orthorhombic Cu48AlSn15 [#42] | r2SCAN, from the elastic constants | longitudinal sound speed of a polycrystal 4.55 km/s | shear sound speed of a polycrystal 2.28 km/s | Debye temperature from the elastic constants 315 K
cubic Sr16Co7InNb8O48 [#225] | r2SCAN+U, from the elastic constants | longitudinal sound speed of a polycrystal 7.46 km/s | shear sound speed of a polycrystal 4.33 km/s | Debye temperature from the elastic constants 624 K
monoclinic Tl3BS3 [#11] | r2SCAN+rVV10, from the elastic constants | longitudinal sound speed of a polycrystal 2.26 km/s | shear sound speed of a polycrystal 1.12 km/s | Debye temperature from the elastic constants 126 K
SrAuIn [Pnma] | r2SCAN+rVV10, from the elastic constants | longitudinal sound speed of a polycrystal 3.21 km/s | shear sound speed of a polycrystal 1.61 km/s | Debye temperature from the elastic constants 179 K
YScS2 [R-3m] | r2SCAN+rVV10, from the elastic constants | longitudinal sound speed of a polycrystal 6.41 km/s | shear sound speed of a polycrystal 3.51 km/s | Debye temperature from the elastic constants 416 K
orthorhombic YCoAl2 [#63] | r2SCAN+rVV10, from the elastic constants | longitudinal sound speed of a polycrystal 5.90 km/s | shear sound speed of a polycrystal 3.30 km/s | Debye temperature from the elastic constants 413 K
hexagonal Mg2PtAl [#194] | r2SCAN+rVV10, from the elastic constants | longitudinal sound speed of a polycrystal 5.25 km/s | shear sound speed of a polycrystal 3.00 km/s | Debye temperature from the elastic constants 381 K
rhombohedral ScTaC2 [#166] | r2SCAN+rVV10, from the elastic constants | longitudinal sound speed of a polycrystal 7.51 km/s | shear sound speed of a polycrystal 4.63 km/s | Debye temperature from the elastic constants 671 K